Within revTPSS, alpha-MnAs (#194) is found to have a magnetic moment of 1.43 μB/atom. Experimentally, MnAs (P63/mmc) has a saturation moment per atom of 1.7 μB (NiAs type, 0 K).

Within HSE06+D3, γ-tungsten oxide (W18O49) is found to have a magnetic moment of 0.00 μB/atom.

Within PBE0, rhombohedral TiF3 is found to have a magnetic moment of 0.25 μB/atom.

Within rVV10, spinel FeCr2S4 (#227) is found to have a magnetic moment of 0.29 μB/atom. In the lab, it shows a saturation moment per atom of 0.214 μB (spinel).